Formula, Space group, Case, Functional, Remark, Effective mass of electrons [m0]
AgHg2GaS4, I-42m, -, DFT (r2SCAN), -, 0.08
InGaAlP3, Cmc2_1, -, r²SCAN+D3(BJ), doubtful, 0.34
Na2LaSbTeS3, Pm, -, DFT-PBEsol, doubtful, 0.25
BaGeP2, I-42d, -, OFR2, -, 0.37
InSb3S2Te4, P1, -, rVV10, doubtful: the gap is so narrow that the bands may be inverted, 0.27
LuOBr, R-3m, -, rVV10, doubtful, 0.41
SiSb2Te4, R-3m, "isolated sheet, 1 ML", optPBE-vdW, -, 0.09
HfZrS2Se2, Pm, "isolated sheet, N = 2 layers", HISS, doubtful, 0.45